First-principles data

Within perturbation theory (r²SCAN), PaCoGe in F-43m (temperature: 900, bands: hse06, carriers: holes, doping: 19) is found to have an ε$_∞$ (AMSET input) of 28.9.
Within perturbation theory (r²SCAN), triclinic LiMoO$_2$ in #2 (temperature: 900, bands: hse06, carriers: electrons, doping: 19) is found to have an ε$_∞$ (AMSET input) of 9.2.
Within perturbation theory (r²SCAN), Cu2AuVSe4 in P31 (temperature: 600, bands: hse06, carriers: holes, doping: 19) is found to have an ε$_∞$ (AMSET input) of 8.2.
tetragonal AgCu$_2$Se$_4$Ta in #111 (temperature: 600, bands: hse06, carriers: holes, doping: 19) was studied in perturbation theory (r²SCAN), where its ε$_∞$ (AMSET input) equals 6.0.
Within perturbation theory (r²SCAN), Sn3Te2Se in Pnma is found to have an ε$_∞$ (AMSET input) of 18.4.
Within perturbation theory (r²SCAN), tetragonal BiSb$_3$Zn$_2$ in #76 (temperature: 600, bands: hse06, carriers: electrons, doping: 19) is found to have an ε$_∞$ (AMSET input) of 14.2.
triclinic Mo$_2$OsTe$_4$ in #2 (temperature: 600, bands: hse06, carriers: electrons, doping: 19) was studied in perturbation theory (r²SCAN), where its ε$_∞$ (AMSET input) equals 17.9.
Within perturbation theory (r²SCAN), monoclinic SSe$_5$ in #15 (temperature: 600, bands: hse06, carriers: electrons, doping: 19) is found to have an ε$_∞$ (AMSET input) of 8.2.
tetragonal Ra$_2$Sb$_4$Si in #122 (temperature: 300, bands: hse06, carriers: electrons, doping: 19) was studied in perturbation theory (r²SCAN), where its ε$_∞$ (AMSET input) equals 12.1.
Bi2OSe2 in P4/nmm (temperature: 600, bands: hse06, carriers: electrons, doping: 19) was studied in perturbation theory (r²SCAN), where its ε$_∞$ (AMSET input) equals 16.6.
Within perturbation theory (r²SCAN), rhombohedral ordered Sn$_{0.5}$Ge$_{0.5}$Te in #160 (temperature: 600, bands: hse06, carriers: holes, doping: 19) is found to have an ε$_∞$ (AMSET input) of 39.2.
Within perturbation theory (r²SCAN), tetragonal AuGaTe$_4$Zn$_2$ in #121 (temperature: 600, bands: hse06, carriers: holes, doping: 19) is found to have an ε$_∞$ (AMSET input) of 10.4.
Within perturbation theory (r²SCAN), rhombohedral BiGe$_2$InTe$_6$ in #146 (temperature: 900, bands: hse06, carriers: electrons, doping: 19) is found to have an ε$_∞$ (AMSET input) of 13.4.
Within perturbation theory (r²SCAN), rhombohedral InSe$_2$Tl in #166 (temperature: 600, bands: hse06, carriers: electrons, doping: 19) is found to have an ε$_∞$ (AMSET input) of 11.0.
monoclinic AsMg$_2$P$_3$Sn$_2$ in #5 was studied in perturbation theory (r²SCAN), where its ε$_∞$ (AMSET input) equals 8.5.
Within perturbation theory (r²SCAN), löllingite-type As$_2$Ru (temperature: 300, bands: hse06, carriers: electrons, doping: 19) is found to have an ε$_∞$ (AMSET input) of 19.8.
Within perturbation theory (r²SCAN), SrZn2As2 in P-3m1 (temperature: 600, bands: hse06, carriers: electrons, doping: 19) is found to have an ε$_∞$ (AMSET input) of 10.8.
rhombohedral InS$_2$Sc in #166 (temperature: 600, bands: hse06, carriers: holes, doping: 19) was studied in perturbation theory (r²SCAN), where its ε$_∞$ (AMSET input) equals 9.5.
Within perturbation theory (r²SCAN), orthorhombic S$_2$Si$_4$Te in #31 (temperature: 900, bands: hse06, carriers: holes, doping: 19) is found to have an ε$_∞$ (AMSET input) of 9.8.
tetragonal Al$_2$Au$_3$CuGa$_2$Te$_8$ in #81 was studied in perturbation theory (r²SCAN), where its ε$_∞$ (AMSET input) equals 12.2.
AgScTe2 in R3m (temperature: 900, bands: hse06, carriers: electrons, doping: 19) was studied in perturbation theory (r²SCAN), where its ε$_∞$ (AMSET input) equals 10.5.
Within perturbation theory (r²SCAN), rhombohedral As$_2$SeTe$_2$ in #166 (temperature: 600, bands: hse06, carriers: electrons, doping: 19) is found to have an ε$_∞$ (AMSET input) of 33.9.
orthorhombic Ag$_2$GeSe$_2$Te in #36 (temperature: 600, bands: hse06, carriers: holes, doping: 19) was studied in perturbation theory (r²SCAN), where its ε$_∞$ (AMSET input) equals 10.4.
Within perturbation theory (r²SCAN), monoclinic Ag$_2$SiTe$_4$Zn in #7 (temperature: 600, bands: hse06, carriers: electrons, doping: 19) is found to have an ε$_∞$ (AMSET input) of 8.8.
Within perturbation theory (r²SCAN), orthorhombic CsGaP$_2$ in #19 is found to have an ε$_∞$ (AMSET input) of 6.6.
orthorhombic AgCu$_2$PSe$_4$ in #31 (temperature: 600, bands: hse06, carriers: holes, doping: 19) was studied in perturbation theory (r²SCAN), where its ε$_∞$ (AMSET input) equals 10.6.
cubic PtSSi in #198 (temperature: 900, bands: hse06, carriers: holes, doping: 19) was studied in perturbation theory (r²SCAN), where its ε$_∞$ (AMSET input) equals 14.1.
Within perturbation theory (r²SCAN), cubic AuGaZr in #216 (temperature: 900, bands: hse06, carriers: holes, doping: 19) is found to have an ε$_∞$ (AMSET input) of 19.7.
rhombohedral GaGe$_2$SbTe$_6$ in #146 (temperature: 600, bands: hse06, carriers: electrons, doping: 19) was studied in perturbation theory (r²SCAN), where its ε$_∞$ (AMSET input) equals 17.5.
Within perturbation theory (r²SCAN), rhombohedral ordered SnAs$_{0.25}$P$_{0.75}$ in #148 (temperature: 600, bands: hse06, carriers: holes, doping: 19) is found to have an ε$_∞$ (AMSET input) of 15.0.
Within perturbation theory (r²SCAN), cubic BaBiHgNa in #216 (temperature: 300, bands: hse06, carriers: holes, doping: 19) is found to have an ε$_∞$ (AMSET input) of 18.7.
orthorhombic Ba$_3$Bi$_4$ in #43 (temperature: 300, bands: hse06, carriers: holes, doping: 19) was studied in perturbation theory (r²SCAN), where its ε$_∞$ (AMSET input) equals 14.5.